Simulation summary

| Compound | System | Method | Remark | Result |
|---|---|---|---|---|
| gas-phase reaction WCl4(OiPr)2 → WCl4(OiPr) + OiPr | - | PBE0-D3(BJ) | - | d(W-O) to the leaving ligand in the reactant 1.819 Å; summed Wiberg-Mayer bond order to the departing ligand 1.11; reciprocal of the compliance constant of the bond that breaks 486 N/m; q_Bader(leaving ligand) in the reactant -0.37 e; bond snapping energy (electronic, unrelaxed fragments) 421 kJ/mol |
| the gas-phase reaction W(OiPr)5 → W(OiPr)4 + OiPr | - | PBE0-D3(BJ) | - | d(W-O) to the leaving ligand in the reactant 1.940 Å; summed Wiberg-Mayer bond order to the departing ligand 0.79; reciprocal of the compliance constant of the bond that breaks 321 N/m; q_Bader(leaving ligand) in the reactant -0.59 e; bond snapping energy (electronic, unrelaxed fragments) 482 kJ/mol |
| gas-phase reaction WF6(OH2) → WF6 + H2O | - | PBE0-D3(BJ) | a ligand is only loosely held | d(W-O) to the leaving ligand in the reactant 3.727 Å; summed Wiberg-Mayer bond order to the departing ligand 0.00; q_Bader(leaving ligand) in the reactant 0.01 e; bond snapping energy (electronic, unrelaxed fragments) 8 kJ/mol |
| gas-phase reaction WO → W + O | - | PBE0-D3(BJ) | spin-orbit coupling is treated only roughly; a ground state's spin is unsure | d(W-O) to the leaving ligand in the reactant 1.643 Å; summed Wiberg-Mayer bond order to the departing ligand 2.37; reciprocal of the compliance constant of the bond that breaks 1099 N/m; q_Bader(leaving ligand) in the reactant -0.81 e; bond snapping energy (electronic, unrelaxed fragments) 643 kJ/mol |
| gas-phase reaction W(CO)5(thf) → W(CO)5 + THF | thf: tetrahydrofuran | PBE0-D3(BJ) | - | d(W-O) to the leaving ligand in the reactant 2.266 Å; summed Wiberg-Mayer bond order to the departing ligand 0.23; reciprocal of the compliance constant of the bond that breaks 111 N/m; q_Bader(leaving ligand) in the reactant 0.05 e; bond snapping energy (electronic, unrelaxed fragments) 129 kJ/mol |
| gas-phase reaction WOF4(thf) → WOF4 + THF | thf: tetrahydrofuran | PBE0-D3(BJ) | - | d(W-O) to the leaving ligand in the reactant 2.311 Å; summed Wiberg-Mayer bond order to the departing ligand 0.21; reciprocal of the compliance constant of the bond that breaks 85 N/m; q_Bader(leaving ligand) in the reactant 0.08 e; bond snapping energy (electronic, unrelaxed fragments) 118 kJ/mol |